rev-vdW-DF2 gives HfN12Nb6Ta4Zr [Cm, No. 8] a density of states within about 0.4 eV of the Fermi level of 0.272 states/eV per atom.

PBE+D3(BJ) gives a Mg(Sn)⁰ center in Bi2MgSn [R3m, No. 160] (28-site supercell) (remark: doubtful) a density of states within about 0.4 eV of the Fermi level of 0.342 states/eV per atom.

PBE predicts that CTa [I4/mmm, No. 139] (biaxially strained by -1.6% in the (001) plane) has a density of states within about 0.4 eV of the Fermi level of 0.306 states/eV per atom.

r2SCAN predicts that a V(Hf)⁰ center in HfN [P63/mmc, No. 194] (biaxially strained by -3% in the (0001) plane, cell of 36 atoms) has a density of states within about 0.4 eV of the Fermi level of 0.251 states/eV per atom.